DFT results

Formula, Space group, System, Method, Remark, Result, experimental value
Hg₂SiO₄, "Fddd, No. 70", "2D sheet, thickness of 2 layers", PBE+D3(BJ), -, CBM depth below vacuum 4.0 eV, -
scandium orthotantalate, "I-4m2, No. 119", "(100) surface, 5.9 Å thick film", r2SCAN, -, average nearest-neighbour interatomic distance 1.935 Å; film thickness (nucleus to nucleus) 4.997 Å; shortest interatomic distance 1.836 Å, -
TaPtS₂Se₂, "P-3m1, No. 164", "neutral Oᵢ, supercell of 24 atoms", PBE+D3(BJ), -, displacement d_max of the most displaced host atom 0.486 Å, -
RuFe₂Ni, "P4/mmm, No. 123", -, PBEsol, -, max. atomic spin moment m_s 2.241 Bohr magnetons, -
Pt, Fm-3m, -, PBEsol, -, electronic DOS in a window of about ±0.4 eV centered on the Fermi energy 1.488 states/eV per atom; unscreened plasma energy averaged over polarisation directions 8.919 eV; direction-averaged ρλ 3.443 10⁻¹⁶ Ω m², plasma energy 5.1 eV
M'-yttrium orthotantalate, -, "(010) surface, 10.8 Å thick film", AM05, doubtful: it includes the strain energy of another functional's geometry, surface energy per unit area 0.7 J/m², -
manganous oxide, -, "thin (001)-oriented layer, thickness ~11 Å, Cu replacing the outermost Mn atoms", LDA, -, net spin moment 1.3 μB/atom, -
Ru₃Rh, "Cmcm, No. 63", "(001) surface, 8.6 Å thick film", PBEsol, -, work function Φ 5.2 eV, -